Computed values

We ran HSE on a (10-10) thin film of Ta2Fe3Co (about 12 Å thick (on the ordered crystal's own axes)) (remark: doubtful: the cells may be in different spin or electronic states, so their differences needn't come from the stated change) and found that its magnetic moment is 1.41 μB per atom.

We ran GGA-PBEsol on trigonal MoPd2Au2 (P-3m1, No. 164) and found that its density of states within about 0.2 eV of the Fermi level is 0.775 states/eV per atom, its shear modulus (Hill average) is 38.04 GPa, its Young's modulus (Hill average) is 107.3 GPa, its elastic constant C11 is 274.9 GPa, its elastic constant C12 is 219.3 GPa and its elastic constant C13 is 130.7 GPa.